| compound | case | theory | remark | nuclear quadrupole coupling constant C_Q of ¹⁷O [MHz] |
|---|---|---|---|---|
| InGaZnO4 in the amorphous state | O atom (bonded to 3 In and 1 Zn; 3.53 Å from the defect) at an O vacancy (charge 0; the missing O was bonded to 1 In and 2 Ga; nearest metals Ga at 1.6 Å, Ga at 1.8 Å, In at 2.3 Å, Zn at 2.9 Å and Zn at 3.0 Å) | LAK on r2SCAN geometries | such values missed their lab check; a learned potential made the glass | -2.46 |